DFT results

We ran r2SCAN+rVV10 on HgAlS₂ (C2/m, monoclinic) and found that its total (electronic + ionic) dielectric constant is 10.
When Cu₂ZnTiTe₄ (Pmn2₁, orthorhombic) is calculated with r²SCAN, the total (electronic + ionic) dielectric constant is 16.
When Al₂TeSe₄ (I4/m, tetragonal) is calculated with r2SCAN+rVV10, the total (electronic + ionic) dielectric constant is 16.
When Na₃PO₄ (Cmcm, orthorhombic) is calculated with r2SCAN+rVV10, the total (electronic + ionic) dielectric constant is 4.
We ran r²SCAN on TiS3 (P21/m) and found that its total (electronic + ionic) dielectric constant is 13.
We ran r2SCAN+rVV10 on RbAt (Fm-3m, cubic) and found that its total (electronic + ionic) dielectric constant is 5.
We ran HSE06 on ordered HfAuGa₀.₅Al₀.₅ (P-4m2, tetragonal) and found that its total (electronic + ionic) dielectric constant is 20.
When RbCdScTe₃ (Cmcm, orthorhombic) is calculated with r²SCAN, the total (electronic + ionic) dielectric constant is 19.
When NaNbO₃ (R3m, rhombohedral) is calculated with r²SCAN, the total (electronic + ionic) dielectric constant is 57. In the lab, NaNbO3 (perovskite, Pbcm) shows a static permittivity of 350.
We ran r2SCAN+rVV10 on Ba(OH)Cl (P6₃mc, hexagonal) and found that its total (electronic + ionic) dielectric constant is 7.
When CuAsP (P2₁/c, monoclinic) is calculated with r²SCAN, the total (electronic + ionic) dielectric constant is 16.
When ThZnSbP (P3m1, trigonal) is calculated with HSE06, the total (electronic + ionic) dielectric constant is 25.
We ran r²SCAN on ScP₃O₈F₂ (P1, triclinic) and found that its total (electronic + ionic) dielectric constant is 5.
When MoO₂Br₂ (Cc, monoclinic) is calculated with r2SCAN+D4, the total (electronic + ionic) dielectric constant is 7.
When NaBeF3 (C2221) is calculated with r2SCAN+rVV10, the total (electronic + ionic) dielectric constant is 7.
We ran r²SCAN on double perovskite La₂MgZrO₆ and found that its total (electronic + ionic) dielectric constant is 28.
When Hg₂MoTe₂O₈ (C2/c, monoclinic) is calculated with HSE06, the total (electronic + ionic) dielectric constant is 12.
When NaSnP (R3m) is calculated with r2SCAN+rVV10, the total (electronic + ionic) dielectric constant is 13.
When ordered SrBr₀.₅Cl₁.₅ (Pn-3m, cubic) is calculated with r2SCAN+rVV10, the total (electronic + ionic) dielectric constant is 8.
When Mg₂WRe₂O₁₂ (C2/c, monoclinic) is calculated with r²SCAN, the total (electronic + ionic) dielectric constant is 4.
We ran r2SCAN+rVV10 on AgInS₂ (R-3m, rhombohedral) and found that its total (electronic + ionic) dielectric constant is 23.
When CaAl2O4 (P21/c) is calculated with r²SCAN, the total (electronic + ionic) dielectric constant is 9.
When CaO₂ (Pnma, orthorhombic) is calculated with HSE06, the total (electronic + ionic) dielectric constant is 11.
We ran r²SCAN on SrAl2Se4 (Cccm) and found that its total (electronic + ionic) dielectric constant is 9.